Calculated properties

| crystal | system | functional | remark | result |
|---|---|---|---|---|
| intermediate in the aqueous cleavage of the Si-O bond of Si(OH)3-OGe(OH)3 (a cluster model of SiGe's oxide) by H2PO4⁻ | 3 further explicit waters, etchant at 1 mol/L, associative path; at this point: adduct | ωB97M-V/SMD//B3LYP-D4 | - | Si–O(leaving group) Wiberg bond index 0.67; IAO net charge q(Si) of the central atom 1.87 e; leaving O atom charge (IAO) -0.98 e |
| 1st intermediate of Si-O cleavage by aq. OH⁻ (SiF3-OSiH3, cluster model for SiO2) | 2 further explicit waters, etchant at 1 mol/L, associative path; at this point: adduct | ωB97M-V/SMD//B3LYP-D4 | - | Si–O(leaving group) Wiberg bond index 0.66; IAO net charge q(Si) of the central atom 2.00 e; leaving O atom charge (IAO) -1.02 e |
| third intermediate in the aqueous cleavage of the Si-O bond of Si(OH)3-OSi(CH3)3 (a cluster model of a silylated oxide or low-k film) by H3PO4 | 3 further explicit waters, etchant at 1 mol/L, associative path; at this point: adduct | ωB97M-V/SMD//B3LYP-D4 | - | Si–O(leaving group) Wiberg bond index 0.45; IAO net charge q(Si) of the central atom 1.89 e; leaving O atom charge (IAO) -0.84 e |
| second intermediate in the aqueous cleavage of the Si-O bond of SiF3-OAl(OH)3⁻ (a cluster model of a silicate of Al) by OH⁻ | 3 further explicit waters, etchant at 1 mol/L, associative path; at this point: adduct | ωB97M-V/SMD//B3LYP-D4 | continuum solvation is poor at so high a charge | Si–O(leaving group) Wiberg bond index 0.77; IAO net charge q(Si) of the central atom 1.97 e; leaving O atom charge (IAO) -1.08 e |
| second transition state in the aqueous cleavage of the Si-O bond of SiF3-OAl(OH)3⁻ (a cluster model of a silicate of Al) by HF | 3 further explicit waters, etchant at 1 mol/L, associative path; at this point: 2 H transfers | ωB97M-V/SMD//B3LYP-D4 | - | Si–O(leaving group) Wiberg bond index 0.67; IAO net charge q(Si) of the central atom 2.05 e; leaving O atom charge (IAO) -0.98 e |
| second transition state in the aqueous cleavage of the Si-O bond of Si(NH2)3-OSiH3 (a cluster model of silicon oxynitride) by H2PO4⁻ | 3 further explicit waters, etchant at 1 mol/L, associative path; at this point: H transfer | ωB97M-V/SMD//B3LYP-D4 | - | Si–O(leaving group) Wiberg bond index 0.69; IAO net charge q(Si) of the central atom 1.78 e; leaving O atom charge (IAO) -1.01 e |
| second intermediate in the aqueous cleavage of the Si-O bond of SiF3-OTi(OH)3 (a cluster model of a silicate of Ti) by OH⁻ | 3 further explicit waters, etchant at 1 mol/L, associative path; at this point: adduct | ωB97M-V/SMD//B3LYP-D4 | - | Si–O(leaving group) Wiberg bond index 0.55; IAO net charge q(Si) of the central atom 1.94 e; leaving O atom charge (IAO) -0.79 e |
| intermediate in the aqueous cleavage of the Si-O bond of Si(NH2)(OH)2-OSiH3 (a cluster model of silicon oxynitride) by HF with H3PO4 | 3 further explicit waters, etchant at 1 mol/L, its parts already together, associative path; at this point: adduct | ωB97M-V/SMD//B3LYP-D4 | - | Si–O(leaving group) Wiberg bond index 0.68; IAO net charge q(Si) of the central atom 1.89 e; leaving O atom charge (IAO) -1.03 e; Wiberg bond index (WBI) for the new Si-F bond 0.44 |
| first transition state in the aqueous cleavage of the Si-O bond of Si-OH at a corner of the cage Si4O6, whose other corners bear H (a cluster model of SiO2) by HF2⁻ | 3 further explicit waters, etchant at 1 mol/L, associative path; at this point: Si-F forms | ωB97M-V/SMD//B3LYP-D4 | - | Si–O(leaving group) Wiberg bond index 0.82; IAO net charge q(Si) of the central atom 1.90 e; leaving O atom charge (IAO) -0.88 e; Wiberg bond index of the forming Si–F bond 0.18 |
| third intermediate in the aqueous cleavage of the Si-O bond of Si(NH2)(OH)2-OSiH3 (a cluster model of silicon oxynitride) by H3PO4 with H3O⁺ | 3 further explicit waters, etchant at 1 mol/L, its parts already together, associative path; at this point: adduct | ωB97M-V/SMD//B3LYP-D4 | - | Si–O(leaving group) Wiberg bond index 0.62; IAO net charge q(Si) of the central atom 1.81 e; leaving O atom charge (IAO) -1.03 e |
| the first transition state in the aqueous cleavage of the Si-O bond of Si(NH2)3-OSiH3 (a cluster model of silicon oxynitride) by two HF | 3 further explicit waters, etchant at 1 mol/L, its parts already together, associative path; at this point: Si-F forms and H transfer | ωB97M-V/SMD//B3LYP-D4 | - | Si–O(leaving group) Wiberg bond index 0.75; IAO net charge q(Si) of the central atom 1.82 e; leaving O atom charge (IAO) -1.00 e; Wiberg bond index of the forming Si–F bond 0.08 |
| first intermediate in the aqueous cleavage of the Si-O bond of SiF3-OAl(OH)2(H2O) (a cluster model of a silicate of Al) by water | 3 further explicit waters, in pure water, associative path; at this point: adduct | ωB97M-V/SMD//B3LYP-D4 | - | Si–O(leaving group) Wiberg bond index 0.78; IAO net charge q(Si) of the central atom 1.98 e; leaving O atom charge (IAO) -1.08 e |
| third transition state in the aqueous cleavage of the Si-O bond of Si(NH2)3-OSiH3 (a cluster model of silicon oxynitride) by H3PO4 with H3O⁺ | 3 further explicit waters, etchant at 1 mol/L, its parts already together, associative path; at this point: Si-O forms and H transfer | ωB97M-V/SMD//B3LYP-D4 | - | Si–O(leaving group) Wiberg bond index 0.73; IAO net charge q(Si) of the central atom 1.83 e; leaving O atom charge (IAO) -1.01 e; Wiberg bond index of the forming Si–O bond 0.06 |
| the first intermediate in the aqueous cleavage of the Si-O bond of SiF3-OAl(OH)2(H2O) (a cluster model of a silicate of Al) by HF | 3 further explicit waters, etchant at 1 mol/L, associative path; at this point: adduct | ωB97M-V/SMD//B3LYP-D4 | - | Si–O(leaving group) Wiberg bond index 0.82; IAO net charge q(Si) of the central atom 2.02 e; leaving O atom charge (IAO) -1.09 e |
| Si(OSiH3)F2-OSiH3 SiO2 cluster at the third intermediate of aqueous F⁻ cleavage of its Si-O bond | 2 further explicit waters, etchant at 1 mol/L, associative path; at this point: adduct | ωB97M-V/SMD//B3LYP-D4 | - | Si–O(leaving group) Wiberg bond index 0.34; IAO net charge q(Si) of the central atom 1.93 e; leaving O atom charge (IAO) -0.83 e |
| first TS on the Si–O cleavage pathway for water attack on the SiO2 model cluster SiF3-OSiH3 in aqueous solution | 4 further explicit waters, in pure water, associative path; at this point: Si-O forms | ωB97M-V/SMD//B3LYP-D4 | - | Si–O(leaving group) Wiberg bond index 0.77; IAO net charge q(Si) of the central atom 2.08 e; leaving O atom charge (IAO) -1.02 e; Wiberg bond index of the forming Si–O bond 0.22 |
| third transition state in the aqueous cleavage of the Si-O bond of SiF3-OHf(OH)3 (a cluster model of a silicate of Hf) by acid hydrolysis with H3O⁺ | 3 further explicit waters, etchant at 1 mol/L, associative path; at this point: Si-O breaks | ωB97M-V/SMD//B3LYP-D4 | - | Si–O(leaving group) Wiberg bond index 0.14; IAO net charge q(Si) of the central atom 2.08 e; leaving O atom charge (IAO) -0.82 e |
| third intermediate in the aqueous cleavage of the Si-O bond of SiF3-OZr(OH)3 (a cluster model of a silicate of Zr) by OH⁻ | 3 further explicit waters, etchant at 1 mol/L, associative path; at this point: adduct | ωB97M-V/SMD//B3LYP-D4 | - | Si–O(leaving group) Wiberg bond index 0.45; IAO net charge q(Si) of the central atom 1.93 e; leaving O atom charge (IAO) -0.83 e |
| TS1 (aqueous Si–O cleavage by OH⁻, SiF3-OSi(OH)3 cluster model of SiO2) | 4 further explicit waters, etchant at 1 mol/L, associative path; at this point: Si-O forms | ωB97M-V/SMD//B3LYP-D4 | the vibrations don't confirm a saddle | Si–O(leaving group) Wiberg bond index 0.81; IAO net charge q(Si) of the central atom 2.11 e; leaving O atom charge (IAO) -1.02 e; Wiberg bond index of the forming Si–O bond 0.09 |
| first intermediate in the aqueous cleavage of the Si-O bond of Si(CH3)F2-OSiH3 (a cluster model of a low-k organosilicate) by H3PO4 | 3 further explicit waters, etchant at 1 mol/L, associative path; at this point: adduct | ωB97M-V/SMD//B3LYP-D4 | - | Si–O(leaving group) Wiberg bond index 0.68; IAO net charge q(Si) of the central atom 1.86 e; leaving O atom charge (IAO) -1.00 e |